| Crystal | System | Theory | Remark | Initial-state O 1s core-level shift (CLS) from the mean O binding energy in the defect-free film [eV] | Initial-state chemical shift of the O 1s XPS binding energy from the same atom's defect-free value [eV] |
|---|---|---|---|---|---|
| a-InGaZnO₄ at a low density of 5.53 g/cm³ | O atom (bonded to 4 In; 2.71 Å from the defect) at an O vacancy holding one H (charge +1; as H on metal; the missing O was bonded to 4 In; nearest metals In at 2.2 Å, In at 2.3 Å, In at 2.5 Å, In at 2.5 Å and Ga at 3.5 Å) | r2SCAN | not checked against measurements; a learned potential made the glass; without the cell's charged background, about 0.2 eV higher per unit of positive charge; with the core hole its sign may differ | 0.06 | 0.11 |